PRhS4 [P-1], holes by r2SCAN with spin–orbit coupling (remark: The undoped crystal's own electrons and holes change the coefficient by 10 μV/K or more up to 10¹⁸ per cm³ at 900 K, and the second set's often at heavier doping and lower temperature too. Those values hang on the gap, and on giving electrons and holes the same relaxation time. r2SCAN usually makes a gap too narrow. HSE06 gives these bands a gap of 2.11 eV) -> maximum S²σ/τ at 300 K 21 ×10¹⁰ W/(m K² s), maximum S²σ/τ at 600 K 36 ×10¹⁰ W/(m K² s), maximum S²σ/τ at 900 K 42 ×10¹⁰ W/(m K² s)
BaS3Sr2 [P-3m1], holes by r2SCAN with spin–orbit coupling -> Seebeck coefficient (1e+18 cm⁻³ doping, 300 K) 552 uV/K, Seebeck coefficient (1e+19 cm⁻³ doping, 300 K) 357 uV/K, Seebeck coefficient (1e+20 cm⁻³ doping, 300 K) 182 uV/K, Seebeck coefficient (1e+21 cm⁻³ doping, 300 K) 69 uV/K
Al2O6SrTe [C2/c], 600 K by DFT-r2SCAN -> single-grain lattice thermal conductivity κl (a axis, 100 nm grain) 2.3 W m-1 K-1, κL along b in a single 100 nm grain 1.9 W m-1 K-1, grain-interior phonon thermal conductivity parallel to c at 100 nm grain size 2.9 W m-1 K-1
Bi5Co5Nb4 [I-4], 300 K by DFT-r2SCAN -> 50% thermal conductivity accumulation frequency 44 cm⁻¹, 90% thermal conductivity accumulation frequency 98 cm⁻¹